Q: What does DFT (PBEsol) give for the (001) face of rock-salt NSc (11.3 Å thick layer)?
A: The work function φ is 3.64 eV.

Q: What does r2SCAN meta-GGA give for the (010) face of marcasite-type OsP₂ (space group Pnnm) (14.7 Å thick layer)?
A: The ionisation energy is 5.60 eV.

Task: estimate the DFT (PBEsol) result for the (010) surface of Cd2ZnS2Se (space group Imm2) (12.2 Å film).
Answer: calculated band gap Eg 1.40 eV

Task: estimate the DFT (PBEsol) result for tetragonal ordered Sr₀.₂Ca₀.₈ (space group I4/m).
Answer: mean atomic volume 42.7 A^3/atom

Q: What does DFT-LDA give for monoclinic Mo₂N₆NbZr₃ (space group Cm)?
A: The electronic DOS in a window of about ±0.4 eV centered on the Fermi energy is 0.270 states/eV per atom.

Task: estimate the MACE-MPA-0 (machine-learned potential) result for tetragonal LuN₂Ti (space group P4/mmm).
Answer: bulk modulus 233 GPa

Q: What does PW91 give for the (111) face of cubic Cl₆Cs₂Ge (space group Fm-3m) (11.8 Å thick layer)?
A: The ionisation energy is 6.60 eV.

Q: What does DFT-LDA give for the (010) face of orthorhombic NbSn₂ (space group Fddd) (5.0 Å thick layer)?
A: The electronic DOS in a window of about ±0.2 eV centered on the Fermi energy is 0.707 states/eV per atom.